Compound; Symmetry; System; Theory; Remark; Result
extra H atom at an interstitial site near the amorphous HfO2/amorphous InGa3Zn2O8 interface; -; 0.9 Å into the amorphous InGa3Zn2O8 from interface 1, bonded to 1 O at charge +1, bonded to 1 O at charge -1; HSE06; one site in one model; "net spin moment (charge state +1) 0.00 μB; length of the H atom's shortest bond, to O (charge state +1) 0.977 Å; intrinsic atomic orbital (IAO) charge of the H atom (charge state +1) 0.39 e"
second transition state in the aqueous cleavage of the Y-O bond of Y(OH)2(H2O)-OSi(OH)3 (a cluster model of a silicate of Y) by HF with H3O⁺; -; "3 further explicit waters, etchant at 1 mol/L, its parts already together, a path on which the metal first binds the new group; at this point: 2 H transfers"; ωB97M-V/SMD//B3LYP-D4; -; "Y-O Wiberg bond order (bond to the leaving group) 0.35; intrinsic atomic orbital charge on the central Y 1.49 e; intrinsic atomic orbital charge on the leaving O -0.92 e"
clean Ir(111) surface; -; "surface Ir atom (bonded to 9 Ir, and to N of the adsorbate; 0.1 Å above the adsorbate-free surface's top heavy atom) beside reacted SiMe3(NHSiMe3) (split into C4H13NSi2 (on Ir) and 2 × CH3 (on Ir)), coverage 0.98 per nm²"; r²SCAN+rVV10; other products may be lower; "shortest bond length Ir-Ir 2.70 Å; longest bond length Ir-Ir 2.78 Å; bond length Ir-N (to the adsorbate) 2.16 Å"
Ge(110) with adsorbed H covering the rest of the surface; -; band of the wag of PH2 bonded to Ge (one mode per cell) at the reacting site after the step PH3(g) → PH2* + H* (at two bonded surface atoms (bare Ge and bare Ge)), 1.4 nm² cell; rev-vdW-DF2; the product may have lower forms; harmonic wavenumber 608 cm-1
amorphous InGaZnO4 (cooled at 3 K/ps); -; "Zn atom (bonded to 4 O; 1.72 Å from the defect) at an O vacancy (charge 0; the missing O was bonded to 1 In, 1 Ga and 2 Zn; nearest metals Zn at 1.4 Å, Zn at 1.7 Å, In at 2.3 Å, Ga at 2.7 Å and Ga at 3.1 Å)"; HSE06 on r²SCAN geometries; "such values missed their lab check; a learned potential made the glass; includes a lasting rearrangement of the glass"; quadrupole coupling C_Q of ⁶⁷Zn 16.0 MHz
NH3 adsorbed on AlN(0001), with OH on three in four of the top Al atoms and H2O on the rest; -; coverage 1.00 per nm², reacted: NH4 (with H from the surface, unbound); r²SCAN+rVV10; "not checked against measurements; the slab has an unscreened polarization field; the surface is metastable, as it has a lower form; other products may be lower"; reactive adsorption energy from the gas (negative if exothermic) -0.88 eV
beta-Si3N4; -; bismuth incorporated on the silicon sublattice, in its lowest form at each charge; DD-r²SCAN; not checked against measurements; "transition level above valence band (-1/-2) 5.43 eV; pressure coefficient of the transition level's height above the valence band (-1/-2) 6 meV/GPa; pressure coefficient of the transition level's depth below the conduction band (-1/-2) 8 meV/GPa"
adsorbed H atom on the bare (0001) surface of cobalt; -; coverage 1.19 per nm²; r²SCAN+rVV10; this method missed its lab check; "adsorption energy (negative if bound) -3.00 eV; adsorption energy (against half a free H2 molecule) -0.67 eV"
the gas-phase dissociation NbMe2⁻ → NbMe⁻ + CH3; -; -; ωB97M-V//ωB97X-D3(BJ); "not checked against measurements; a ground state's spin is unsure"; dissociation energy at 0 K 2.73 eV
reaction Al(N(CH3)2)2(Cp)* → Al(N(CH3)2)2* + (Cp)* on Al-terminated θ-CuAl2(001); -; -; harmonic transition-state theory on optB88-vdW//rev-vdW-DF2; the same calculation in rev-vdW-DF2 missed its lab check on barriers; "log10 of the forward rate constant in s⁻¹ (200 °C) 5.9; log10 of the forward rate constant in s⁻¹ (300 °C) 7.1; log10 of the forward rate constant in s⁻¹ (400 °C) 7.9; log10 of the backward rate constant in s⁻¹ (300 °C, per site at unit coverages) 5.0; log10 of the reaction probability per collision from the gas (300 °C) 0.0"
amorphous In2O3; -; "O atom (bonded to 4 In; 3.23 Å from the defect) at an O vacancy (charge +2; the missing O was bonded to 3 In; nearest metals In at 2.2 Å, In at 2.6 Å, In at 2.7 Å, In at 3.4 Å and In at 3.7 Å)"; LAK on r²SCAN geometries; "such values missed their lab check; a learned potential made the glass; includes a lasting rearrangement of the glass; the sign means little, as η is near 1"; quadrupole coupling C_Q of ¹⁷O -2.17 MHz
CHCHCHCHCH* dissociation into CHCHCH* and C2H2* on Cu(111); -; -; harmonic transition-state theory on RPBE//rev-vdW-DF2; -; "log10 of the forward rate constant in s⁻¹ (200 °C) -1.4; log10 of the forward rate constant in s⁻¹ (300 °C) 1.1; log10 of the forward rate constant in s⁻¹ (400 °C) 2.9; log10 of the backward rate constant in s⁻¹ (300 °C, per site at unit coverages) 7.3"
H_int inside the layer in free-standing InSe monolayer; -; -; rev-vdW-DF2; "one charge is never the lowest in HSE06 (negative U); such values missed their lab check"; "transition level above valence band (+1/0) 1.32 eV; transition level below conduction band (+1/0) 0.14 eV; transition level relative to the vacuum level (+1/0) -4.84 eV; transition level above valence band (0/-1) 1.00 eV; transition level below conduction band (0/-1) 0.46 eV; transition level relative to the vacuum level (0/-1) -5.16 eV"
the reaction Mo((CH3)3CN)2(CH3)Cl* + H* → Mo((CH3)3CN)2Cl* + CH4* on Mo(110); -; -; RPBE//rev-vdW-DF2; "a ligand is bound by another atom than usual; further bonds break past the saddle"; activation barrier from the separately adsorbed reactants 0.94 eV
gas-phase dissociation OiPr⁻ → iPr + O⁻; -; parent molecule: isopropoxyl radical; ωB97M-V//ωB97X-D3(BJ); not checked against measurements; dissociation energy at 0 K 4.22 eV
monoclinic HfO2; P21/c; nitrogen interstitial complexed with a hydrogen interstitial, net spin 0 μB at charge +2 and 1 μB at charge +1, in a metastable form at charge +2; HISS; "one charge is never the lowest (negative U); from an extrapolated curve; such values missed their lab check"; relaxation energy (charge +1, from the geometry of charge +2) 5.69 eV
elementary step AlClF* + * → AlF* + Cl* on RuAl(100) with Al termination; -; -; RPBE//rev-vdW-DF2; -; activation barrier from the adsorbed reactant 0.36 eV
2H-stacked WSe2 (P63/mmc) in which vanadium substitutes for 3.12% of the tungsten atoms (impurity density 5.0×10²⁰ cm⁻³); -; bulk layered crystal, periodic array of neutral dopants, at the undoped r2SCAN+rVV10 lattice, no spin-orbit coupling; LAK on r²SCAN+rVV10 geometries; the same calculation in HSE06 missed its lab check; "optical effective mass along c (undoped host with as many holes in rigid bands) 1.08 m_e; optical effective mass perpendicular to c (undoped host with as many holes in rigid bands) 0.754 m_e"
substitutional ruthenium on an tantalum site in a-Ta50C25N25; -; mean over sites; r2SCAN; "not checked against measurements; a learned potential made the glass; some hops end in hardly any well; sites were chosen for an easy hop of the host's atom"; "barrier to hop into a neighbouring Ta vacancy 0.82 eV; activation energy of the vacancy hop relative to Ta's own (barrier difference less binding) 0.12 eV"
gas-phase reaction SnMe3(NHiPr) → SnMe3 + NHiPr; -; -; a collision-limit estimate on r²SCAN-D4//PBE0-D3(BJ); not checked against measurements; "log10 of an upper bound on the high-pressure rate constant in s⁻¹ (200 °C) -10.2; log10 of an upper bound on the high-pressure rate constant in s⁻¹ (300 °C) -4.9; log10 of an upper bound on the high-pressure rate constant in s⁻¹ (400 °C) -1.3"
gas-phase electron-impact dissociative ionization SiFClBrI + e⁻ → I⁺ + SiFClBr + 2e⁻; -; -; ωB97M-V//ωB97X-D3(BJ); not checked against measurements; thermochemical threshold energy at 0 K 13.46 eV
CH3CNCH2 adsorbed on the Al/Rh-terminated RhAl(110) surface; -; -; optB88-vdW//rev-vdW-DF2; the same calculation in rev-vdW-DF2 missed its lab check; formation energy (against CH4(g), NH3(g) and H2(g)) 3.40 eV
gas-phase dissociative electron attachment e⁻ + GaMe2(SMe) → GaMe(SMe)⁻ + CH3; -; -; CCSD(T)//ωB97X-D3(BJ); not checked against measurements; thermochemical threshold energy at 0 K 1.54 eV
Cl substituting for Si at the metastable form of the coincidence interface of tetragonal MoSi2(110) with O-terminated α-quartz SiO2(0001); -; substituting for Si 0.5 Å from the interface plane, towards the SiO2, one solute atom per 1.59 nm², matched at 9:7 surface cells, rotated by 19°, SiO2 strained by 4.4% and 4%; r2SCAN; "not checked against measurements; an idealized interface, with no sites tried inside the SiO2; the partner has distorted; the clean interface may be only metastable; the host has moments that may be an artifact; the solute relaxes over 1 Å off that site"; segregation energy from a substitutional site in bulk MoSi2 (negative if bound) -4.13 eV
GaSe monolayer, free-standing, with one top-side Se point vacancy and one Cr atom; -; where it lands from below; r²SCAN+rVV10; -; "Bader charge of Cr 0.78 e; Hirshfeld moment of Cr 4.58 μB; net spin moment 4 μB; shortest Cr-Se distance 2.58 Å"
hydrolytic Si–N scission by liquid H2O in a Si(NH2)(OH)2-N(SiH3)2 cluster representing silicon nitride; -; 3 further explicit waters, in pure water, associative path; LC-ωPBE-D3(BJ)/SMD//B3LYP-D4; "this method missed its lab check; ωB97M-V's Si-N barriers are far below those from measured etch rates"; "Gibbs energy barrier at 25 °C (largest rise from the reactants or any minimum reached first) 56.3 kJ/mol; log10 of the Eyring rate per bond in s⁻¹ (25 °C, in pure water) 2.9"
reaction Ru(EtCp)(dmpd)* → Ru(cyclo[C(CHCH3)CHCHCHCH])(dmpd)* + H* on Ru(0001) precovered with 5.0 O per nm²; -; 1.59 nm² cell, dmpd: 2,4-dimethylpentadienyl; optB88-vdW//rev-vdW-DF2; "the same calculation in rev-vdW-DF2 missed its lab check on clean surfaces' barriers; the barrier may be too high, as the path starts above the reactants' lowest state"; "activation barrier from the adsorbed reactant 0.98 eV; energy of the transition state less that on the clean surface, both relative to the gas 0.31 eV"
free-standing (100) slab of antipolar orthorhombic (Pbca) ZrO2 with 6 cation layers; -; indexed on a 10.1 × 5.3 × 5.1 Å cell, with 2 × (O added as a peroxide) on each face per 27 Å² cell; r²SCAN+rVV10; not checked against measurements; "surface energy (mean of both faces, relative to the crystal and free O2 at 0 K) 2.23 J/m2; energy relative to the bulk monoclinic (P21/c) phase and free O2 at 0 K 640.7 meV per cation; energy of the crystal that it was cut from relative to the bulk monoclinic (P21/c) phase 21.0 meV per cation; energy change from the bare film (per O added as a peroxide, taking up O2, negative if favorable) 0.090 eV; magnitude of the difference between its faces' vacuum levels 0.00 eV; change in ionisation energy from the bare film (from the bulk band edge, mean of both faces) 1.66 eV"
the aqueous cleavage of the Ge-H bond of Ge(GeH3)3-H (a cluster model of germanium) by HF; -; 3 further explicit waters, etchant at 1 mol/L, direct path with no adduct; r²SCAN-D4/SMD//B3LYP-D4; this method missed its lab check; "Gibbs energy of the reactant complex relative to the separated reactants (25 °C) 24.7 kJ/mol; Gibbs energy of the transition state relative to the separated reactants (Ge-F forms, Ge-H breaks and H transfer, 25 °C) 134.0 kJ/mol; Gibbs energy of the product complex relative to the separated reactants (25 °C) 23.8 kJ/mol"
dissociative electron capture by gaseous BCl2(NSi2H6) to form the BCl2⁻ anion and neutral NSi2H6; -; -; ωB97M-V//ωB97X-D3(BJ); not checked against measurements; thermochemical threshold energy at 0 K 4.48 eV
diamond cubic Si; Fd-3m; rhodium on a lattice site; DD-RSH-CAM; unreliable, as a larger cell changes the relaxation energy greatly; mean phonon energy (hole capture at charge 0) 35 meV
amorphous In-Ga-Zn oxide (In:Ga:Zn = 3:1:1); -; "O atom (bonded to 2 In and 1 Ga; 2.37 Å from the defect) at interstitial H (charge -1; as H on metal; nearest metals In at 1.8 Å, Ga at 1.8 Å, In at 3.1 Å, Ga at 3.1 Å and In at 3.4 Å)"; HSE06 on r²SCAN geometries; "such values missed their lab check; a learned potential made the glass; usually not the lowest form at this charge"; quadrupole coupling C_Q of ¹⁷O 5.88 MHz